Simulation summary

Within RPBE on rescaled r2SCAN geometries, the substitutional-interstitial Cl-O pair (Cl on the Rh site) in cubic Rh (elemental rhodium) [Fm-3m, No. 225] (separated by 4.24 Å, 1 host atom adjacent to both, 4 Rh around O, 108-site supercell) (remark: not checked against measurements; the interaction reaches far, so further shells and periodic images may matter) is found to have a pair binding energy (positive when binding is favorable) of 0.096 eV.

Within RPBE on rescaled r2SCAN geometries, the substitutional-interstitial Si-C pair (Si on the Mo site) in cubic Mo (molybdenum) [Im-3m, No. 229] (supercell size: 108 sites) (remark: not checked against measurements; the interaction reaches far, so further shells and periodic images may matter) is found to have a maximum binding energy among the configurations examined (attraction positive) of 0.575 eV.

A pair of substitutional Ta and P atoms on the Cu sublattice of cubic Cu (copper) [Fm-3m, No. 225] (3.59 Å pair in a 108-site cell, parent sites 3.57 Å apart, 4 host atoms common to both first shells) was studied in RPBE on rescaled r2SCAN geometries (remark: the same calculation in r2SCAN missed its lab check on indium's pairs in Cu and Ag), where its pair binding energy (positive when binding is favorable) equals -0.090 eV.

Within RPBE on rescaled r2SCAN geometries, the substitutional-interstitial Mn-N pair (Mn on the Ru site) in hexagonal Ru (elemental ruthenium) [P63/mmc, No. 194] (supercell size: 96 sites) (remark: not checked against measurements; the functionals find different magnetic states) is found to have a maximum binding energy among the configurations examined (attraction positive) of 0.522 eV.